First-principles data

Within RPBE//rev-vdW-DF2, RuCl₄* → RuCl₃* + Cl* on Ru(0001) (remark: it probably has a faster way to split; further bonds break past the saddle) is found to have an activation barrier from the adsorbed reactant of 0.28 eV and an energy of the transition state relative to the gas-phase reactant of -3.63 eV.
the reaction B2* → 2 B* on Mo(110) was studied in rev-vdW-DF2 (remark: this method missed its lab check; the saddle has no imaginary mode on a rigid slab), where its activation barrier from the adsorbed reactant equals 0.51 eV.
the dissociation of adsorbed AlCl2 into adsorbed AlCl and Cl on the Al/Ir-terminated IrAl(110) surface was studied in optB88-vdW//rev-vdW-DF2 (remark: the same calculation in rev-vdW-DF2 missed its lab check), where its activation barrier from the adsorbed reactant equals 0.31 eV.
the surface reaction NH2NH_ads → NH2N_ads + H_ads on single-crystal Rh(111) was studied in r2SCAN+rVV10//rev-vdW-DF2 (remark: the same calculation in rev-vdW-DF2 missed its lab check; the slab's lower magnetic state isn't used), where its activation barrier from the adsorbed reactant equals 1.29 eV.